{"compound": "antiperovskite AlCLu3", "method": "HSEsol", "lowest optical phonon at the zone centre (negative if imaginary) [cm⁻¹]": 87.31}
{"compound": "RuY3Zn2", "space_group": "P4/mmm", "method": "PET-OMat-S (machine-learned potential)", "lowest optical phonon at the zone centre (negative if imaginary) [cm⁻¹]": 67.27}
{"compound": "FSY", "space_group": "Pnma", "method": "r²SCAN", "lowest optical phonon at the zone centre (negative if imaginary) [cm⁻¹]": 70.99, "mean lattice thermal conductivity at 300 K [W/(m K)]": 6.829, "mean lattice thermal conductivity at 300 K with a single isotope of each element [W/(m K)]": 6.839}
{"compound": "ordered Cd0.2Zn0.8S", "space_group": "R3m", "method": "GGA-PBEsol", "lowest optical phonon at the zone centre (negative if imaginary) [cm⁻¹]": 38.36, "mean electronic relative permittivity": 6.160, "long-wavelength refractive index (mean over directions)": 2.482, "birefringence (extraordinary less ordinary index)": 0.032, "expt.": "Cd0.2Zn0.8S (alloy): electronic permittivity 5.1 (infrared reflection)"}